Computed values

compound; space group; case; theory; remark; result
a-InGaZnO4 model prepared by cooling at 3 K/ps; -; "In atom (neighbours O at 2.16, 2.23, 2.26, 2.27 and 2.29 Å; H at 1.80 Å; nearest metal Ga at 3.17 Å; 1.8 Å from the defect) at an O vacancy holding one H (charge -1; as H on metal; the missing O was bonded to 3 In; nearest metals In at 1.6 Å, In at 2.1 Å, In at 2.2 Å, Ga at 2.9 Å and Ga at 3.5 Å)"; HSE06 on r²SCAN geometries; "such values missed their lab check, which had only other elements; a learned potential made the glass; metals trap two of the electrons, and in HSE06 such forms are almost never as stable as charge +1; the sign means little, as η is near 1"; "quadrupole coupling C_Q of ¹¹⁵In -174 MHz; field-gradient asymmetry η 0.98"
Cu3Sn; P63/mmc; cell and coordinates from the r²SCAN meta-GGA; HSE06 + Boltzmann transport with a constant relaxation time; the same calculation in r2SCAN missed its lab check on Hall coefficients for a constant mean free path; "ordinary weak-field Hall coefficient at 295 K (negative if electron-like) (field along a) 1.15 ×10⁻¹⁰ m³/C; ordinary weak-field Hall coefficient at 295 K (negative if electron-like) (field along c) 0.886 ×10⁻¹⁰ m³/C; ordinary weak-field Hall coefficient at 295 K (negative if electron-like) (averaged over directions) 1.06 ×10⁻¹⁰ m³/C"
α-Al2O3(0001) after hydroxylation, with 5.1 OH/nm² in terminal and 5.1 OH/nm² in bridging positions; -; "surface O atom (bonded to H and Al; level with the surface's top heavy atom; one of 7 alike)"; r²SCAN+rVV10; -; "bond length O-H 0.96 Å; bond length O-Al 1.70 Å"
beta-Si3N4; P63/m; Ga on Si's site, charge 0, spin 1/2, about Cs symmetry, nucleus: Si with 4 N at 1.72 to 1.74 Å, 4.22 Å from the atom with the most spin, mean of 2 alike; DD-PBE0 on HSE06 geometries; -; net spin on the atom (in its Voronoi cell) 0.000 electrons